First-principles data

formula & symmetry & case & theory & result \\
\hline
Zn2Sn2As3P & C2 & at 600 K & r2SCAN+rVV10 & lattice thermal conductivity within one 100 nm grain (a) 3.9 W/(m K); lattice thermal conductivity within one 100 nm grain (b) 3.9 W/(m K); lattice thermal conductivity within one 100 nm grain (c) 3.8 W/(m K) \\
YRhSi & Pnma & - & r2SCAN & electron phonon coupling lambda 0.39; three lowest branches share of lambda 23 %; superconducting temperature 0.26 K; superconducting temperature anisotropic 0.30 K; superconducting temperature by McMillan's formula 0.30 K; superconducting temperature by Allen and Dynes formula 0.30 K \\